{"compound": "InGaAlN3", "space_group": "P3m1", "method": "GGA-PBE", "theoretical widest band gap in the vicinity of the Fermi level [eV]": 0.595, "theoretical E_gap (HOMO-LUMO) [eV]": 0.595}
{"compound": "triclinic InGaAl2O6", "space_group": "P1", "method": "r²SCAN", "cell parameter a [Å]": 3.046, "cell parameter along the b axis [Å]": 5.926, "c-axis lattice parameter [Å]": 6.337}
{"compound": "6H-CdI2", "space_group": "P-3m1", "system": "sheet, 1 layer", "method": "HSE06+D3(BJ)", "electron affinity χ [eV]": 3.52}
{"compound": "cubic NiCuSi", "space_group": "F-43m", "method": "revPBE", "C44 [GPa]": 7.00, "Poisson's ratio (Voigt–Reuss–Hill average)": 0.460, "longitudinal sound velocity v_l (polycrystalline) [km/s]": 4.864, "polycrystalline transverse sound velocity [km/s]": 1.319, "Debye characteristic temperature from elastic data [K]": 186.8}
{"compound": "InAl4Sb5", "space_group": "Cm", "system": "neutral Al vacancy (site 4 of 4), 30-atom cell, from the pure elements", "method": "GGA-PBEsol", "formation energy [eV]": 1.83}
{"compound": "hexagonal ZrMoN2", "space_group": "P-6m2", "system": "(11-20) facet, 7.5 Å film", "method": "GGA-PBEsol", "surface energy per unit area [J m-2]": 1.84}
{"compound": "trigonal Sc2InN3", "space_group": "P-3m1", "system": "cadmium-on-indium substitution (Cd_In), 1 in 6", "method": "SevenNet-l3i5 (machine-learned potential)", "ΔE_sub [eV]": 0.83}
{"compound": "Bi5SbTe3Se6", "system": "sheet", "method": "DFT-LDA", "remark": "doubtful: it includes the strain energy of another functional's geometry", "enthalpy of formation [eV/atom]": -0.18}
{"compound": "Cd3F2Br4", "space_group": "I4/mmm", "system": "(100) surface, 16.2 Å film", "method": "PBE+D4", "electron affinity χ [eV]": 5.44}
{"compound": "rock-salt LiF", "system": "(001) facet, 13.7 Å film", "measured": "LiF (Fm-3m): ionisation energy = 12.3 eV (approximate; called work function, vacuum level to valence band top)", "method": "HSE06+D3(BJ)", "IP [eV]": 9.32}
{"compound": "tetragonal LaTeF", "space_group": "P4/nmm", "method": "GGA-PBEsol", "atomic volume [A^3/atom]": 22.7}
{"compound": "TiSSe", "space_group": "P3m1", "method": "PBE+D3(BJ)", "cell parameter a [Å]": 3.415, "c-axis lattice parameter [Å]": 5.738, "mass per unit volume [g/cc]": 4.553, "mean NN distance [Å]": 2.449, "mean layer spacing [Å]": 5.738}
{"compound": "Zr2TaC", "space_group": "P63/mmc", "system": "neutral C vacancy, 32-atom cell, from the pure elements", "method": "PET-OMAD-S (machine-learned potential)", "formation energy [eV]": 2.05}
{"compound": "hexagonal Ga2SeS", "space_group": "P63mc", "system": "sheet, 1 layer", "method": "r²SCAN+rVV10", "theoretical min. direct gap [eV]": 2.874}
{"compound": "H2MgO2", "system": "sheet", "method": "r²SCAN", "theoretical E_gap [eV]": 4.06}
{"compound": "tetragonal PtPd2", "space_group": "I4/mmm", "system": "(001) facet, 5.9 Å film", "method": "PET-OMat-S (machine-learned potential)", "surface energy per unit area [J m-2]": 1.59}